First-principles data

Crystal; Space group; System; Theory; Result
Sc2TeSe; P-6m2; (11-20) surface, 7.7 Å film; DFT (r2SCAN); "mean nearest-neighbour distance 2.726 angstrom; film thickness (nucleus to nucleus) 6.644 angstrom; minimum distance between any two atoms 2.645 angstrom"
tetragonal LaYAuZn (110); P4mm; 5.1 Å thick; DFT (r2SCAN); "mean nearest-neighbour distance 2.922 angstrom; film thickness (nucleus to nucleus) 2.810 angstrom; minimum distance between any two atoms 2.837 angstrom"
orthorhombic Mg2ZnO3 (010); Ama2; 7.9 Å thick; hybrid DFT (HSE06); "mean nearest-neighbour distance 1.889 angstrom; film thickness (nucleus to nucleus) 5.890 angstrom; minimum distance between any two atoms 1.784 angstrom"
tetragonal Ag8P (110); I4/mmm; 12.1 Å thick; DFT (r2SCAN); "mean nearest-neighbour distance 2.766 angstrom; film thickness (nucleus to nucleus) 10.09 angstrom; minimum distance between any two atoms 2.641 angstrom"
tetragonal TiRuAgAl (100); I-4m2; 5.6 Å thick; DFT (r2SCAN); "mean nearest-neighbour distance 2.599 angstrom; film thickness (nucleus to nucleus) 4.063 angstrom; minimum distance between any two atoms 2.516 angstrom"
monoclinic HfTeSe4; C2/m; nanosheet, number of layers: 3; r2SCAN+D3(BJ); "mean nearest-neighbour distance 2.701 angstrom; thickness d from the bottommost to the topmost atom 15.51 angstrom; average layer-to-layer distance 6.158 angstrom"
cubic AuSnBi (110); F-43m; 4.8 Å thick; DFT (r2SCAN); "mean nearest-neighbour distance 2.789 angstrom; film thickness (nucleus to nucleus) 2.897 angstrom; minimum distance between any two atoms 2.754 angstrom"
tetragonal ScNiCu (110); I4mm; 11.3 Å thick; DFT (r2SCAN); "mean nearest-neighbour distance 2.490 angstrom; film thickness (nucleus to nucleus) 9.362 angstrom; minimum distance between any two atoms 2.392 angstrom"